formula, space group, system, functional, remark, surface energy [J/m2]
(11-20)-oriented ordered Hg0.25Zn0.75Se surface, P3m1, slab thickness = 4.1 Å, N12, doubtful: it includes the strain energy of another functional's geometry, 0.11
(11-20)-oriented InAg4Au surface, P3m1, slab thickness = 5.9 Å, LDA, doubtful: it includes the strain energy of another functional's geometry, 1.22
(100)-oriented AuTa5 surface, Cmmm, slab thickness = 6.9 Å, r2SCAN, -, 2.77
MgCu2SiSSe3, Cm, "(010) surface, 4.0 Å film", HSE06, -, 0.41
FePt3Cu2, Cmmm, "(010) surface, 17.5 Å film", HSE06, doubtful: it includes the strain energy of another functional's geometry, 1.95
(101)-oriented PtIrZr4 surface, P4/mcc, slab thickness = 8.4 Å, PBEsol, -, 1.97
(110)-oriented orthorhombic PdSi surface, -, slab thickness = 8.7 Å, PET-OMat-S (machine-learned potential), -, 1.16
(11-20)-oriented NiIr2Ru3 surface, P3m1, slab thickness = 5.4 Å, SevenNet-l3i5 (machine-learned potential), -, 2.61
AcCuTeO6, P312, "(11-20) surface, 5.2 Å film", MACE-MPA-0 (machine-learned potential), -, 0.75
(11-20)-oriented VNbLi2Se4 surface, P-6m2, slab thickness = 8.6 Å, PBEsol, doubtful, 1.23
(100)-oriented V2BiYO8 surface, I-4m2, slab thickness = 10.8 Å, SOGGA, doubtful: it includes the strain energy of another functional's geometry, 0.45
(10-10)-oriented Hf6Sb2As surface, P-62m, slab thickness = 12.9 Å, PET-OMat-S (machine-learned potential), -, 1.33